DFT results

- phosphorus-doped SiGe (F-43m) with a dopant concentration of 8.7×10²⁰ atoms/cm³ (3.7% of the germanium replaced), ordered alloy, periodically repeated neutral dopants, lattice constants fixed at the undoped r2SCAN values, no SOC: DFT-r2SCAN (remark: not checked against measurements) Fermi level position above the CBM (pristine host, same electron density, compensating jellium) 0.260 eV
- adsorbate-free W(110), Si atom (in SiH; bonded to H, and to 4 W of the surface) of reacted SiH2I2 (split into SiH2 (on W) and 2 × I (on W)), at a coverage of 0.88/nm²: r2SCAN ΔSCF on r2SCAN+rVV10 geometries (remark: not checked against measurements; other products may be lower) E$_{B}$(Si 2p3/2) + Φ(adsorbate-free surface) − E$_{B}$(Si 2p3/2, Si bonded to 2 H and 2 I in SiH$_{2}$I$_{2}$ gas) -3.70 eV, initial-state contribution to the Si 2p3/2 core-level shift relative to Si bonded to 2 H and 2 I in gas-phase SiH$_{2}$I$_{2}$, after adding the work function of the adsorbate-free surface -0.79 eV, final-state (screening) part of the Si 2p3/2 shift (relative to Si bonded to 2 H and 2 I in gaseous SiH2I2, after adding the adsorbate-free surface's work function) -2.91 eV
- monoclinic ZrO$_{2}$ (P2$_{1}$/c), tantalum on the zirconium site, global-minimum configuration found for each charge state: DFT-HSE06 (remark: the supercell may bias an open shell's anisotropy; not checked against measurements) lowest principal value of the force dipole tensor at defect charge q = 0 (positive when it dilates the crystal) -6.1 eV, intermediate principal elastic dipole component, charge 0 (sign convention: positive = expansive) -3.0 eV, largest principal value of the elastic dipole tensor in charge state 0 (positive for lattice expansion) -1.0 eV
- SiOCH model surface of methylated a-SiO$_{2}$ (2.8 Si-CH$_{3}$/nm², 1.4 OH/nm²), reaction O-H* + Si3H8 → O-SiH2(SiH3)* + SiH4, surface cell area 1.45 nm², p = 10 Pa: transition-state theory on r2SCAN+rVV10 (remark: this method missed its lab check on sticking probabilities; one patch of a glass that a learned potential made; the slab may have a lower form; with estimated vibrations) log10(A / s⁻¹) for the reaction from the adsorbed state at 250 °C 12.0, log10 of the surface reaction rate constant relative to the adsorbed state, k in s⁻¹, T = 250 °C -4.0
- bare TiSi$_{2}$ (001) substrate (C54 phase), surface Si atom (bonded to 2 Si and 3 Ti, and to C of the adsorbate; 0.1 Å above the adsorbate-free surface's top heavy atom) beside intact adsorbed CO, at a coverage of 0.64/nm²: PBEsol ΔSCF on r2SCAN+rVV10 geometries (remark: its lab check passed, but had no case like this; the thin slab distorts; the surface is metastable, as it has a lower form) Si 2p3/2 core-level binding energy relative to E$_{F}$ (calibrated against one experimental peak) 99.45 eV, XPS chemical shift of Si 2p3/2 from the substrate component 0.29 eV
- near-interfacial V_O defect with one N atom added, a-SiO$_{2}$ on a-InGaZnO$_{4}$, a-InGaZnO$_{4}$ side of interface 1, d = 2.2 Å: TASK (remark: one site in one model; a metastable level in HSE06; includes a wider rearrangement of the stack; the same calculation in HSE06 missed its lab check) +2/+1 trap level above the valence band edge of amorphous InGaZnO$_{4}$ 1.44 eV
- ligand substitution in water ([Au(H$_{2}$O)$_{2}$]⁺ + C$_{3}$H$_{4}$N$_{2}$ ⇄ [Au(C$_{3}$H$_{4}$N$_{2}$)(H$_{2}$O)]⁺ + H$_{2}$O), ligand, in any protonation state: pyrazole: ωB97M-V/SMD//B3LYP-D4 with 12 explicit outer waters (remark: this method missed its lab check; the method's mean absolute error on like measurements is 1.8 log units) log₁₀ K$_{bind}$ (25 °C) 9.5, Δ$_{r}$G⦵(25 °C) -54.0 kJ mol⁻¹
- In impurity at the (10$\bar{1}$2) symmetric tilt boundary with [1$\bar{2}$10] tilt axis in hexagonal close-packed Ru, on a Ru site at a distance of 1.3 Å from the grain boundary plane, 1 solute atom per 0.69 nm² of boundary: DFT-r2SCAN (remark: this method missed its lab check) segregation energy ΔE$_{seg}$ from a bulk Ru substitutional site (negative if bound) -0.34 eV